Simulation summary

[evGW0@r2SCAN] monoclinic In₂SrP₂ (space group C2/m, no. 12): calculated band gap = 0.97 eV
[PBEsol] cubic WK₃S₄(001) surface (space group I4̄3m, no. 217), 11.4 Å film (remark: doubtful): density of states within about 0.2 eV of the Fermi energy = 0.716 states/eV per atom
[PBEsol] rhombohedral ZnCd₃STe₃(112̄0) surface (space group R3m, no. 160), 4.4 Å film: γ_surf = 0.23 J m⁻²
[r2SCAN+SOC] tetragonal Ir₃Si (space group I4/mcm, no. 140), Sc_Ir (13-fold site), 1 in 24 (remark: doubtful: it includes the strain energy of another functional's geometry): substitution energy E_sub = -1.39 eV
[r²SCAN] rhombohedral Al₃CuNi(112̄0) surface (space group R3m, no. 160), 8.3 Å film: γ_surf = 1.44 J m⁻²
[r²SCAN] monoclinic Bi₃Ba (space group C2/m, no. 12): density = 8.284 g cm⁻³, mean nearest-neighbor separation = 3.176 Å, length of lattice vector a = 11.24 Å, lattice parameter b = 8.744 Å, c-axis lattice parameter = 6.749 Å, cell angle beta (conventional cell) = 112.5 deg
[r²SCAN] hexagonal Pb₃AgLa₅ (space group P6₃/mcm, no. 193), Ca_La (14-fold site), 1 in 20: density of states within about 0.4 eV of the Fermi energy = 0.850 states/eV per atom
[r2SCAN+SOC] monoclinic Sn₂In₂Mg₅ (space group C2/m, no. 12) (remark: doubtful: it includes the strain energy of another functional's geometry): enthalpy of formation = -0.09 eV atom⁻¹
[r²SCAN] monoclinic Au₄Pd₃Ti₂ (space group C2/m, no. 12): avg. distance from Ti to its 12 NNs = 2.820 Å
[BLYP] palmierite-type V₂Sr₃O₈, Rh_Sr (10-fold site), 1 in 6 (remark: doubtful: differences from other cells or methods may come from unequal k-meshes, smearings or other settings): largest single-site spin moment (m_max) = 2.273 μB
[r²SCAN] NbVO5 (space group Pnma), Ru substituting for Nb, 1 in 4: length of lattice vector a = 11.83 Å, lattice parameter b = 5.523 Å, c-axis lattice parameter = 6.922 Å, mean distance between the dopant and its 6 nearest neighbours = 1.916 Å, change in cell volume per atom = -2.041 %
[HSE06] monoclinic In₂Ag₆Au₃(100) surface (space group C2/m, no. 12), 8.7 Å film: calculated band gap = 0.00 eV
[r2SCAN+SOC] triclinic Ag₁₃Sc₁₃S₂O₂₄ (space group P1̄, no. 2), close pair (remark: doubtful: it includes the strain energy of another functional's geometry): E_int of the pair (< 0 for attraction) = -0.203 eV
[LDA] ZnAlSbTe (space group R3m), (11-20) surface, 8.7 Å film: IP = 5.19 eV
[HSE06] RuPtNi2Al4 (space group P4/mmm), neutral Pt-on-Al antisite, 32-atom cell, from the pure elements (remark: doubtful: it includes the strain energy of another functional's geometry): ΔEf = 0.97 eV
[PBEsol+DMFT] tetragonal AlInIr₆ (space group P4/mmm, no. 123), Pd_Ir (next to 4 In and 8 Ir), 1 in 24: largest persistent d-electron local moment in the paramagnet = 0.000 μB, largest equal-time local magnetic moment of any d shell = 0.752 μB